Simulation summary

At the r2SCAN+rVV10 level, the band of the bend of OH bonded to Si (mixed with the Si-O stretch of OH bonded to Si; motion of the slab's own bonds; the 2nd highest in wavenumber of 3 such; one mode per cell) at the reacting site before the step Hf-O-H* + ZrCl4 → Hf-O-ZrCl3* + HCl (earlier: HfCl4 binds at O-H and loses Cl as HCl, then H2O replaces the grafted group's Cl with OH, releasing HCl (three times)) on SiO2(101) (α-cristobalite, 4.9 single silanols/nm²) (A_cell = 1.6 nm²) (remark: not checked against measurements) shows an infrared intensity per cell for polarization perpendicular to the surface of 5.4 km/mol. According to DD-PBE0 on HSE06 geometries, a complex of Sr on the Hf site and Sn on the Hf site in baddeleyite-type HfO2 (charge -1, spin 1/2, about C1 symmetry, nucleus: O with 1 O at 2.12 Å and 3 Hf at 2.14 to 2.19 Å, with the most spin) (remark: this charge is never the stable one) has an isotropic ¹⁷O HFCC of -69.3 MHz, a ¹⁷O anisotropic hfi parameter (A∥ − a)/2 of -85.3 MHz, a ¹⁷O quadrupolar coupling constant CQ of -7.87 MHz and a site spin magnetisation (Voronoi-cell integration) of 0.521 electrons. According to binary-encounter-Bethe (BEB) theory on G0W0 levels//ωB97X-D3(BJ), gaseous OsCl3 (name: osmium trichloride) (remark: not checked against measurements) has a total cross section for ionization by electron impact at 70 eV of 16.0 Å², a total cross section for ionization by electron impact at 100 eV of 15.4 Å², a total cross section for ionization by electron impact at 200 eV of 12.0 Å², a total cross section for ionization by electron impact at 500 eV of 6.93 Å² and a total cross section for ionization by electron impact at 1000 eV of 4.18 Å². At the harmonic transition-state theory on optB88-vdW//rev-vdW-DF2 level, the reaction SiHOCH(CH3)2* → CH3CH(CH3)O* + SiH* on Si/Ti-terminated Ti5Si3(0001) (remark: the same calculation in rev-vdW-DF2 missed its lab check on barriers; the program warned about an electronic state; the barrier may be too low, as DFT didn't follow the whole path) shows a log10(kf/s⁻¹) at 200 °C of 9.6, a log10(kf/s⁻¹) at 300 °C of 10.2, a log10(kf/s⁻¹) at 400 °C of 10.7 and a log10 kb (s⁻¹ per site, unit coverages) at 300 °C of 1.4. According to r2SCAN-D4/SMD//B3LYP-D4, the aqueous-phase hydrolysis of the Ga-N linkage by H3O⁺ in the GaCl2(H2O)-NHGa(OH)2(H2O) cluster representing GaN (hydrolytic pathway, 1 M etchant, 3 added explicit waters) (remark: this method missed its lab check; includes the metal's uptake of water; the metal may hold too few waters; forms with a further bridge, which can be much lower, were left out) has a Gibbs free energy of the reactant complex relative to the separated reactants at 25 °C of -15.8 kJ/mol, a free energy barrier to Ga–N bond breaking measured from the isolated reactants at 25 °C of 54.5 kJ/mol and a ΔG(separated reactants → product complex) at 25 °C of -47.2 kJ/mol. According to r²SCAN, Ge_i in amorphous La2O3 (lowest-energy site per supercell, averaged over supercells) (remark: not checked against measurements; a learned potential made the glass) has a (+4/+2) defect level above the top of the valence band of 1.61 eV. At the LAK with a full core hole on r2SCAN geometries level, an O atom (neighbours Ga at 1.81 Å (which has 4 O), Zn at 2.03 Å (4 O), In at 2.07 Å (5 O)) in amorphous In-Ga-Zn oxide (In:Ga:Zn = 2:1:3) (defect-free, quenched sample 7, 1 eV broadening, energy scale calibrated to ZnO's measured peak) (remark: not checked against measurements; a learned potential made the glass) shows a maximum cross-section σ_max of the 1st of 3 O K-edge absorption peaks of 0.64 Mb, a peak absorption cross section at the oxygen K edge (2nd peak out of 3) of 0.97 Mb and an O K-edge XANES peak cross-section (peak 3 of 3) of 0.72 Mb. According to LAK on r2SCAN geometries, a Zn atom (bonded to 4 O at 1.91 to 2.14 Å) in amorphous InZnO_x (In/Zn = 2/1) (undefected host, quenched structure no. 8) (remark: such values missed their lab check; a learned potential made the glass) has an electric quadrupole interaction constant C_Q(⁶⁷Zn) of 23.3 MHz. According to r2SCAN+rVV10, a lone Au atom adsorbed on Ir(111) with both in-plane lattice constants expanded by 1.5% (remark: the program warned about an electronic state) has an energy of the hcp hollow relative to the fcc hollow of 0.087 eV. According to r2SCAN+rVV10 on rescaled rev-vdW-DF2 geometries, the Al/Ru-terminated RuAl(110) surface covered by a layer of O atoms (O coverage of 5.3 atoms/nm²) (remark: the same calculation in rev-vdW-DF2 missed its lab check on pure metals; the slab may have a lower magnetic state) has a mean adsorption energy per adsorbed O atom with respect to gaseous H2O minus H2, negative = exothermic of -0.88 eV. At the RPBE on r2SCAN+rVV10 geometries level, a short-circuited VN(111)/Zn0.67Mg0.33O(0001)/VN(111) capacitor with a wurtzite film and N-terminated electrodes (8 cation layers thick, ordered alloy with minority cations in zigzag chains, rock-salt VN strained to match the film, abrupt interfaces, single domain) (remark: the same calculation in r2SCAN+rVV10 missed its lab check; an electrode reconstructed; a band edge may be pinned at the Fermi level; includes any change in the interface's bonding) shows a switching-induced shift of the electron injection barrier (P away from minus toward the electrode) of -0.40 eV. According to r²SCAN, K_i in amorphous Ru72B28 (starting positions at the largest voids, after relaxation, mean over sites) (remark: this method missed its lab check; a learned potential made the glass; other atoms move most in some hops; single hops understate the barrier to diffusion) has a lowest single-hop migration barrier of 2.45 eV. At the RPBE at r2SCAN's lattice level, a complex of F on the O site and Al on the La site in hexagonal La2O3 (P-3m1) (charge +1, at a 6-fold site of O, Cs symmetry, local vibrational mode: the highest of 4, mainly a stretch of O-Al) (remark: its lab check passed, but had no case like this) shows a harmonic wavenumber for a supercell of 70 lattice sites with single-k-point sampling of 651 cm-1. According to PBE0-D3(BJ)/SMD//B3LYP-D4, the aqueous etch step in which F⁻ breaks the Ge-O bond of GeH3-OH (with 3 extra explicit water molecules and 1 M etchant, via an associative route) (remark: this method missed its lab check; no saddle was found, so a constrained structure stands in for it; in ωB97M-V/SMD it lies below a neighboring minimum, so is no barrier from that side; a structure keeps a stray imaginary mode) has a Gibbs free energy of TS2 (Ge–O bond cleavage with H transfer) relative to the separated reactants at 25 °C of 79.9 kJ/mol. At the r²SCAN level, vacancy-mediated migration of Rh in MoP (P-6m2) (substituting for P, as a complex with a vacant P site) (remark: not checked against measurements; the host rearranges differently round the pair and the lone vacancy) shows an Eb(solute–vacancy), with Eb > 0 for attraction of 0.39 eV. According to ωB97X-D3(BJ), the gas-phase silylation Rh(Me-amd)(CO)2 + Si2H6 → Rh(SiH3)(CO)2 + SiH3N(C(CH3)(NCH3))(CH3) (Me-amd: N,N'-dimethylacetamidinate) has a length of the newly formed Rh–Si bond in the first product of 2.29 Å, a Rh–Si Mayer bond order in the first product (new bond) of 1.06, a charge on Rh in the first product from Hirshfeld population analysis of 0.07 e, a Si–N internuclear separation for the new bond in the second-listed product of 1.76 Å, a Mayer bond order between the newly bonded Si and N atoms in the second product of 1.14 and a Hirshfeld atomic charge of Si in the second reaction product of 0.32 e. According to LDA, magnesium-doped Hf0.5Zr0.5O2 in the polar Pca2_1 phase, Mg on 6.25% of cation sites with compensating V_O on 3.12% of O sites ((001) epitaxial film, biaxial strain of -2%, alloy modelled by one Hf15Zr15Mg2O62 SQS, spatially uniform switching by oxygen transit through the metal planes, via Pbcm) (remark: not checked against measurements) has a polarization switching barrier of 140.4 meV per formula unit, an energy of the switched state referenced to the as-built state, dopants staying on the same sites of 18.7 meV per formula unit and a ferroelectric polarization Ps along c, half of the total reversal 2P_s of 71.4 μC/cm2. According to harmonic transition-state theory on RPBE//rev-vdW-DF2, the reaction AlH3(N(CH3)3)* → AlH2(N(CH3)3)* + H* on Al/Ir-terminated IrAl(110) precovered with 3.9 Al per nm² (lateral cell area: 1.02 nm²) (remark: the barrier may be far too high, as the path may not begin at the reactant's lowest pose; the saddle has no imaginary mode on a rigid slab; an earlier saddle may be higher; may be too fast, as any rise to the separated fragments isn't counted) has a log10 of the reactive sticking coefficient at 300 °C of 0.0. According to RPBE//rev-vdW-DF2, the reaction HCHO* → CH2* + O* on Mo(110) precovered with 6.2 Br per nm² (1.12 nm² cell) (remark: not checked against measurements) has a ΔrE for separately adsorbed species of -1.81 eV. At the HSE06 on r2SCAN+rVV10 geometries level, neodymium-doped ZrO2 in the polar Pca2_1 phase, Nd on 6.25% of cation sites with compensating V_O on 1.56% of O sites (film orientation (111), biaxial strain +2%, one Zr30Nd2O63 SQS, switching path: uniform, via tetragonal) (remark: the tetragonal structure is distorted; 4f levels left out) shows a calculated bandgap energy (at the transition state) of 4.92 eV. At the harmonic transition-state theory on rev-vdW-DF2 level, the dissociation of adsorbed CH3N(CH3)CH2CHN(CH3)CH3 into adsorbed CH3N(CH3)CH2CH and N(CH3)2 on Ni/Si-terminated NiSi(010) (lattice parameters b < a < c) (remark: this method missed its lab check on barriers) shows a log10(kf/s⁻¹) at 200 °C of 6.4, a log10(kf/s⁻¹) at 300 °C of 7.7, a log10(kf/s⁻¹) at 400 °C of 8.6 and a log10 kb (s⁻¹ per site, unit coverages) at 300 °C of -0.4. At the LC-ωPBE-D3(BJ)/SMD//B3LYP-D4 level, the reaction of the OH⁻ anion with GeH2(SiH3)–SiH3 (model compound for SiGe) that cleaves the Ge–Si linkage in water (reactants plus 2 explicit H2O, etchant conc. 1 M, direct non-adduct route) (remark: this method missed its lab check) shows a Gibbs free energy of the reactant complex relative to the separated reactants at 25 °C of 28.3 kJ/mol, a Gibbs free energy of the first transition state (Ge-O bond formation and Ge-Si bond cleavage) relative to the separated reactants at 25 °C of 114.2 kJ/mol, a Gibbs free energy change from the separated reactants to the bond-cleaved intermediate bearing a new group on the central atom at 25 °C of 109.0 kJ/mol, a ΔG‡(TS2, H transfer) measured from the separated reactants at 25 °C of 112.9 kJ/mol and a ΔG(separated reactants → product complex) at 25 °C of 34.0 kJ/mol. At the r2SCAN+rVV10 level, the etch step O2(g) → 2 O (each on 1 Ti) (O2 breaking its O-O bond) on bare TiN(100) (1.16 nm² cell) shows an atomic charge of the reacting Ti atom at the transition state from Bader analysis of 2.00 e and an atomic charge of the reacting N atom at the transition state from Bader analysis of -1.67 e. According to TASK on r2SCAN+rVV10 geometries, 2H-MoTe2 (P63/mmc) with Zr on 4.17% of the Mo sites (5.4×10²⁰ cm⁻³) (bulk layered crystal, periodic array of neutral dopants, at the undoped r2SCAN+rVV10 lattice, site symmetry mm2, no spin-orbit coupling) (remark: not checked against measurements; another form is close in energy, and other methods may prefer it) has a shift on doping of the fourth-lowest level into which the valence band edge splits (minority spin) of 0.343 eV and a spectral weight of the fourth-lowest level into which the valence band edge splits (minority spin) of 35 %. At the ωB97X-D3(BJ) level, the oxidative addition (OA) saddle point of the gas-phase reaction Ru(PF3)4 + HCl → RuHCl(PF3)4 (singlet PES) shows a distance between the Cl and H atoms of the bond being broken of 1.41 Å, a breaking-bond Cl-H MBO of 0.64, a forming Ru–Cl bond length of 2.61 Å, a Mayer bond order of the incipient Ru···Cl bond of 0.48, a forming Ru–H bond length of 1.90 Å and a Mayer bond order of the incipient Ru···H bond of 0.28. According to HSE, interstitial Hf in tetragonal rutile SnO2 (most stable configuration on the diffusion path) (remark: not checked against measurements) has a lowest principal value of the elastic dipole tensor for q = +4, EF = E_VBM (positive = expansive) of 17.2 eV, an intermediate principal value of the elastic dipole tensor (positive = expansive) for charge state +4, Fermi level at the VBM of 18.0 eV and an elastic dipole tensor, max. principal value (q = +4, EF at VBM, > 0 for expansion) of 30.3 eV. According to rev-vdW-DF2, SiH4 on the Si-terminated PtSi(011) surface (axes b < a < c) with a precoverage of 15.8 Si per nm² (lateral cell area: 1.58 nm²) (remark: this method missed its lab check on clean surfaces; the search may have missed a lower arrangement of the layer) has a chemisorption or physisorption energy (negative if bound) of -0.26 eV and a change in adsorption energy relative to the clean surface (positive = weaker binding) of -0.04 eV. At the r2SCAN+rVV10 level, a bilayer of α-In2Se3-type In2Te3 (fourfold side down) on α-In2Se3-type In2Te3 (fourfold side up) in AcBbA BcCaB stacking (sites lettered from the bottom, anions in capitals) (remark: not checked against measurements; a layer's own planes slip at some shifts, so it may keep its form only by symmetry) shows a vertical separation between the closest atomic planes of neighboring layers of 3.380 Å, a ΔV (top vacuum − bottom vacuum) of -30.6 mV, an interlayer shear mode (SM) frequency for rigid layers of 10.5 cm-1, a rigid-layer LBM frequency of 17.6 cm-1, an atom-averaged electrostatic potential of the upper layer minus that of the lower layer of -32.0 mV and a Δne transferred from the lower to the upper layer of 1.01 ×10¹² cm⁻². At the harmonic transition-state theory on RPBE//rev-vdW-DF2 level, the reaction Rh(MeCp)(chd)* + O* → Rh(cyclo[CH2CHCHCHCHCH])(MeCp)* + OH* on Rh(211) precovered with 7.9 O per nm² (1.78 nm² cell, chd: 1,3-cyclohexadiene) (remark: the layer rearranges into a higher form than its reference, and a lower one may exist; an adsorbate's ring lies on the surface, and has nearly left its metal; may be too fast, as any rise to the separated fragments isn't counted) shows a base-10 logarithm of the per-site forward rate constant in s⁻¹ at 200 °C and unit coverages of 0.7, a base-10 logarithm of the per-site forward rate constant in s⁻¹ at 300 °C and unit coverages of 2.7 and a base-10 logarithm of the per-site forward rate constant in s⁻¹ at 400 °C and unit coverages of 4.1. At the CCSD(T)//ωB97X-D3(BJ) level, the gas-phase protolysis BCl3 + (CH3)3CNH2 → BCl2NHC(CH3)3 + HCl shows a ΔHr(T = 298 K) of -58.1 kJ/mol. According to PBEsol on rescaled r2SCAN geometries, an added boron atom in amorphous Al60Ti40 (avg. over cells, w/o ZPE) (remark: not checked against measurements; a learned potential made the glass) has an apparent activation energy of permeation per atom, α-rhombohedral B reference of 1.15 eV. According to r²SCAN, a Zn atom (neighbours O at 1.85, 1.86 and 1.92 Å; nearest metal Ga at 3.00 Å; 3.15 Å from the defect) at interstitial H (charge +1; as a hydroxyl; nearest metals Ga at 2.5 Å, In at 2.7 Å, In at 3.0 Å, Zn at 3.0 Å and Ga at 3.1 Å) in amorphous indium gallium zinc oxide with an atomic ratio of In:Ga:Zn = 1:2:1 (remark: not checked against measurements; a learned potential made the glass; without the cell's charged background, about 0.2 eV higher per unit of positive charge; with the core hole its sign may differ) has an initial-state ΔBE(Zn 1s) vs. the Zn mean in the defect-free film of 0.44 eV and an initial-state Zn 1s core-level binding energy shift relative to the same atom in the defect-free structure of 0.80 eV.